Simulation summary

At the HSE06//r2SCAN+rVV10 level, the removal of one surface atom as SiCl2(g) on initially bare Si(100), with buckled dimers (p(2×2)), after adsorbing 10.2 Cl per nm² (1.18 nm² cell) (remark: not checked against measurements; a rebuilt layer, which a real surface needn't reach; an upper bound) shows a removal energy at the easiest site found, with any ligands taken from the surface of 1.40 eV.